Crystal  Symmetry  System  Functional  Remark  Result
biaxially strained (+1.5%) clean Ge(001)-(2×1)  -  reaction SiHCl3(g) → SiHCl2* + Cl* (dissociative adsorption; the two halves go to facing atoms of two dimer rows) at whichever two nearby dimer atoms give the lowest path (bare Ge and bare Ge), surface supercell of 2.64 nm²  transition-state theory on r²SCAN+rVV10  this method missed its lab check on barriers  log10 of the number of barrier crossings per second per free site from the gas at 1 Torr, 300 °C 4.0; log10 of the number of barrier crossings per second per free site from the gas at 1 Torr, 400 °C 3.5; log10 of the number of barrier crossings per second per free site from the gas at 1 Torr, 500 °C 3.2; base-10 logarithm of the rate constant (s⁻¹) at 300 °C, with the adsorbed state as the initial state 11.4; base-10 logarithm of the rate constant (s⁻¹) at 400 °C, with the adsorbed state as the initial state 11.5; base-10 logarithm of the rate constant (s⁻¹) at 500 °C, with the adsorbed state as the initial state 11.5
clean TiN(100) surface  -  reaction [C4H9S]* + Mo(cht)(CO)3 → [C4H9S]Mo(cht)(CO)2* + CO (Mo(cht)(CO)3 = tricarbonyl(cycloheptatriene)molybdenum) at a full inhibitor layer of butanethiol (bound by BuSH → C4H9S* + ½ H2; 5.6 per nm²), supercell area of 1.78 nm²  r²SCAN+rVV10  not checked against measurements; from a constrained structure, not a true saddle; the reference layer relaxed to a lower form  TS energy relative to separated reactants 4.77 eV
the aqueous equilibrium [CrOF4(H2O)] + HF ⇌ [CrF5(OH)] + H2O  -  -  DLPNO-CCSD(T)/CBS//B3LYP-D4 plus ωB97M-V/SMD solvation with no outer waters  not checked against measurements, and ωB97M-V/SMD's mean absolute error on binding constants is 8.1 log units; a large T1 diagnostic  log10 equilibrium constant (25 °C) -47.2
isolated Rh adatom at an Si-alloyed B-type step edge on Rh(111) (Si in alternate edge sites)  -  -  RPBE  the added element's arrangement is assumed  ΔE(terrace → step foot) -1.040 eV
α-cristobalite SiO₂(101) with single silanols (one OH per surface Si) at 4.9 per nm²  -  reaction O-H* + GaMe3 → O-GaMe2* + CH4 (first ligand exchange), surface supercell of 1.63 nm²  r²SCAN+rVV10  -  transition-state interatomic distance of the H–C bond made in the reaction 1.47 Å; transition-state interatomic distance of the Ga–O bond made in the reaction 2.15 Å; TS bond length of the O–H bond that is cleaved 1.19 Å; TS bond length of the Ga–C bond that is cleaved 2.14 Å; lower bound on ν_imag at the transition state 1093 cm^-1
AlH₂(CH₃) on the Al/Ni-terminated (110) surface of NiAl  -  -  detailed balance with unit sticking on optB88-vdW//rev-vdW-DF2  the same calculation in rev-vdW-DF2 missed its lab check on binding energies  log10 k_des(200 °C) in s⁻¹ -3.9; log10 k_des(300 °C) in s⁻¹ -0.2; log10 k_des(400 °C) in s⁻¹ 2.3
3-layer stack of WSi2N4 in AbBcBbA CaAbAaC AbBcBbA stacking  -  stacking sequence read from the bottom up, capital letters denote anions  LDA  not checked against measurements  lattice constant (fixed at the monolayer value) 2.885 Å; potential step (top vacuum minus bottom vacuum) 0.0 mV; OOP 2D polarization (positive when pointing up) 0.000 pC/m
isolated neutral Al–Tl diatomic system  -  lowest electronic state found, relative to the separated-atom limit  scalar-relativistic Hartree-Fock  not checked against measurements  interaction energy ΔE_int at 0.25 Å 9887.6 eV; interaction energy ΔE_int at 0.3 Å 6353.6 eV; interaction energy ΔE_int at 0.35 Å 4289.9 eV; interaction energy ΔE_int at 0.4 Å 3000.4 eV; interaction energy ΔE_int at 0.45 Å 2143.4 eV; interaction energy ΔE_int at 0.5 Å 1558.5 eV
unsupported (211) nanosheet comprising 4 cationic layers of antipolar Pbca-Hf₀.₅Zr₀.₅O₂  -  hkl relative to a 10.0 Å × 5.2 Å × 5.1 Å cell, alternating Hf and Zr cation planes, unpassivated  PBEsol in Quantum ESPRESSO on r²SCAN+rVV10 geometries  not checked against measurements  surface energy γ (mean of both faces) 1.26 J m⁻²
single Ge adatom on clean Si(100)-p(2×2) with buckled dimers  -  -  transition-state theory on HSE06//r²SCAN+rVV10 with r²SCAN+rVV10's prefactor  the same calculation in r2SCAN+rVV10 missed its lab check on barriers; probably depends on the cell's size; assumes that the spin changes freely along the path  hopping rate per path in the easiest direction at 25 °C 250 s⁻¹; hopping rate per path in the easiest direction at 100 °C 28000 s⁻¹; hopping rate per path in the easiest direction at 250 °C 6e+06 s⁻¹; hopping rate per path in the easiest direction at 400 °C 1.2e+08 s⁻¹
Si0.5Ge0.5(100)-(2×1), with one H on each dimer atom, after replacing 4.9 H per nm² by Br  -  1.23 nm² cell  r²SCAN+rVV10  from a provisional projection; one random arrangement of the alloy  mean ICOHP per Br–Si bond, added Br with 1 Si neighbours -6.47 eV; ICOBI_avg (Br–Si) for added Br with 1 Br–Si bonds 0.94
transfer of one bromine atom from adsorbed Al(CH₃CH(CH₂)CH₃)Br₂ to the Al/Sc-terminated Al₃Sc(111) surface leaving adsorbed Al(CH₃CH(CH₂)CH₃)Br  -  -  r²SCAN+rVV10//rev-vdW-DF2  this method puts whole depositions too far uphill  ΔE of reaction with adsorbates at infinite separation -0.23 eV
low-density a-InGaZnO₄ (ρ = 4.75 g/cm³)  -  O atom (neighbours Zn at 1.91 Å (which has 4 O), Zn at 1.96 Å (4 O), In at 2.09 Å (5 O)), no defects, quench #2, broadening = 1 eV, energy calibrated to expt. ZnO peak  r²SCAN with a full core hole  such values missed their lab check; a learned potential made the glass  photon energy at which the O K-edge absorption cross section first reaches 0.25 Mb 531.31 eV; absorption-weighted mean photon energy ⟨E⟩ at the O K edge from 528 to 548 eV 538.40 eV; energy position of peak 1 of 4 in the O K-edge X-ray absorption near-edge structure 534.6 eV; position of the 2nd of 4 oxygen K-edge absorption peaks 537.3 eV; energy position of peak 3 of 4 in the O K-edge absorption spectrum 540.3 eV; O K-edge NEXAFS peak position (4th of 4) 542.3 eV
monoclinic HfO2  P21/c  interstitial N, in its lowest form at each charge  HSE06  the supercell may bias an open shell's anisotropy; not checked against measurements  algebraically smallest eigenvalue of P_ij, the elastic dipole tensor, in the +2 charge state with E_F at the valence-band edge (positive if the crystal expands) 3.9 eV; middle principal elastic dipole moment at charge +2, Fermi level at VBM (sign convention: positive expands the crystal) 7.7 eV; highest principal component of the elastic dipole tensor, P_max (charge state +2, Fermi level at the valence band maximum, positive for expansion of the host) 12.1 eV
single Cu-for-Mo substitution 0.6 Å under the terminating Si plane of Mo₃Si(110)  -  -  r²SCAN+rVV10 on rescaled rev-vdW-DF2 geometries  the same calculation in rev-vdW-DF2 missed its lab check on pure metals  substitution energy of Cu for Mo relative to bulk Cu and bulk Mo 0.97 eV; E_seg (vs. equivalent site 4.1 Å deep, negative when this site is preferred) -0.88 eV
product complex of the gas-phase protolysis Cu(iPr-amd) + HCl → CuCl + HiPr-amd  -  singlet; HiPr-amd: N,N'-diisopropylacetamidine, iPr-amd: N,N'-diisopropylacetamidinate  ωB97M-V//ωB97X-D3(BJ)  not checked against measurements  enthalpy at 298 K with respect to the infinitely separated reactants -270.7 kJ/mol
gaseous Pt(O2CH)2⁺  -  cation of: bis(formato)platinum  ωB97M-V//ωB97X-D3(BJ)  -  2S+1 (ground state) 2
activated complex in the gas-phase protolytic reaction between Co(CH₂CHCH₂)(CO)₃ and HCl that yields CoCl(CO)₃ and CH₃CHCH₂  -  reaction path with spin multiplicity 3  ωB97X-D3(BJ)  -  abs(ν_imag) 356 cm^-1; sum of Hirshfeld charges on the atoms of the first reactant 0.11 e; total spin population on the atoms of the first reactant 1.95
clean Ru(0001) surface  -  (cyclopentadienyl)tris(dimethylamido)hafnium adsorbed on a full inhibitor layer of ethanol (bound by EtOH → C2H5O* + ½ H2; 5.7 per nm²), less one molecule per cell,, supercell area of 1.57 nm²  transition-state theory on r²SCAN+rVV10  not checked against measurements; with estimated vibrations  common logarithm of k_des in s⁻¹ for the molecularly adsorbed species leaving intact at 150 °C 12.1
beta-gallium(III) oxide  C2/m, No. 12  gallium vacancy adjacent to a silicon atom occupying a gallium lattice site, charge -1, spin 1/2, on the Ga site with 4 O at a mean 1.84 Å and the Ga site with 4 O at a mean 1.84 Å, about Cs symmetry, nucleus: Ga with 4 O at 1.83 to 1.87 Å, 4.14 Å from the atom with the most spin, mean of 2 alike  HSE06  this charge is never the stable one; the isotropic part lacks core polarization  ⁶⁹Ga principal hyperfine coupling constant (smallest in magnitude) -4.07 MHz; intermediate-magnitude principal value of the ⁶⁹Ga hyperfine tensor -5.99 MHz; largest-magnitude principal value of the ⁶⁹Ga hyperfine tensor -6.55 MHz
reaction EtCpH* → (EtCp)* + H* on Ni/Si-terminated NiSi(111)  -  EtCpH: 1-ethylcyclopentadiene  RPBE//rev-vdW-DF2  -  activation barrier relative to the adsorbed reactant 0.63 eV; saddle-point energy with respect to the gaseous reactant 0.05 eV
oxygen interstitial (O_i) in amorphous In-Ga oxide with In:Ga = 2:1  -  site average  HSE06 (relaxed in HSE06)  a learned potential made the glass; not checked against measurements, and a related check on crystals missed  acceptor level (0/-) below E_c 0.31 eV; double acceptor level (-/2-) below E_c 1.30 eV; transition level (0/2-) above E_v 1.68 eV; acceptor level (0/-) above E_v 2.17 eV; double acceptor level (-/2-) above E_v 1.19 eV
the aqueous cleavage of the Si-C bond of Si(OH)3-CH2SiH3 (a cluster model of SiC or SiCO) by two HF  -  3 further explicit waters, etchant at 1 mol/L, its parts already together, an alternative to the lowest path found, dissociative path  ωB97M-V/C-PCM//B3LYP-D4  this method missed its lab check; rough, as a constrained structure stands in for a saddle  ΔG‡ at 25 °C (maximum rise in G from the reactants or any prior minimum) 175.1 kJ/mol
Zr-N bond breaking by aqueous H₃PO₄ etchant on surface-oxidized Zr nitride (surface cluster model Zr(OH)₃-NH₂)  -  3 additional explicit waters, etchant concentration 1 mol/L, via initial coordination of the entering group to the metal  LC-ωPBE-D3(BJ)/SMD//B3LYP-D4  this method missed its lab check; the metal has fewer neighbors than in many solids, so may react far more easily than its film; the metal may hold too few waters; ωB97M-V's barriers on metals are below measured ones  ΔG‡ at 25 °C (maximum rise in G from the reactants or any prior minimum) 47.9 kJ/mol; log10 of the pseudo-first-order Eyring rate constant per bond in s⁻¹ at 25 °C and 1 mol/L etchant 4.4
aqueous reaction in which water splits the Si-N bond of SiH(NH₂)₂-NHSiH₃ (a molecular model of polysilazane or H-rich nitride)  -  in neat water with 3 additional explicit waters, associative route  ωB97M-V/SMD//B3LYP-D4  this method missed its lab check; ωB97M-V's Si-N barriers are far below those from measured etch rates  ΔG‡ at 25 °C (maximum rise in G from the reactants or any prior minimum) 74.8 kJ/mol; per-bond log10 TST rate (rate in s⁻¹) in water alone at T = 25 °C -0.3
H interstitial segregant at the (101)[010] symmetrical tilt grain boundary in CuAl₂ (θ phase)  -  interstitial site of lowest energy, 1 impurity atom per 0.92 nm²  r2SCAN  not checked against measurements; a lower structure of the clean boundary exists  segregation energy, E_seg, with the solute at an interstitial site in bulk CuAl₂ as reference (negative for attraction) -0.14 eV
Pca2_1 ZrO₂ (111) slab in vacuum (5 cation layers)  -  polar c axis, coverage of 4 HF per 46 Å² on each face  LDA on r²SCAN+rVV10 geometries  not checked against measurements; includes the effect of the field from its faces' net charge  surface excess energy per unit area relative to the parent crystal and gaseous HF at 0 K, averaged over both sides -1.063 J m⁻²; energy with respect to the bulk monoclinic (P21/c) phase and isolated HF at 0 K -263.5 meV per cation; energy of adsorption on the initially bare film, per HF (negative when energetically favoured) -1.854 eV
β-silicon nitride  -  nitrogen vacancy adjacent to a carbon atom occupying a silicon lattice site, charge -2, spin 1/2, on the N site with 3 Si at a mean 1.74 Å, about C1 symmetry, nucleus: Si with 4 N at 1.72 to 1.73 Å, 2.59 Å from the atom with the most spin  PBEsol on HSE06 geometries  -  integrated spin magnetization in the atom's Voronoi volume 0.022 electrons
RuO₄ adsorbate on a clean TiO₂(101) substrate (anatase phase)  -  not dissociated, surface concentration 0.86E14 cm-2  ωB97M-V//r²SCAN+rVV10  not checked against measurements  adsorption energy (negative if bound) -0.73 eV
gas-phase reaction ZrCl₂(OH)₂⁻ → ZrCl₂(OH)⁻ + OH  -  -  ωB97M-V//ωB97X-D3(BJ)  not checked against measurements  0 K dissociation energy 4.89 eV
ordered In₀.₇₅Al₀.₂₅As  P4̄3m, No. 215  tin atom occupying an aluminum lattice site, ordered alloy  DD-RSH-CAM  this method missed its lab check  q_max (stable charge states) 1 e; minimum stable charge state 0.00 e
amorphous In-Ga-Zn oxide (In:Ga:Zn = 4:2:3)  -  O atom (neighbours Ga at 1.85 Å (which has 4 O), Zn at 1.99 Å (4 O), In at 2.20 Å (5 O), In at 2.54 Å (4 O); 3.18 Å from the defect) at an O vacancy (charge +1; the missing O was bonded to 2 In and 2 Zn; nearest metals In at 1.9 Å, Zn at 2.2 Å, In at 2.3 Å, Zn at 2.6 Å and In at 3.4 Å)  HSE06 on r²SCAN geometries  a learned potential made the glass; this form is never the stable one in HSE06  N_s↑ − N_s↓ in the atom's PAW sphere 0.011 electrons; p-projected spin density integrated over the atomic PAW sphere 0.074 electrons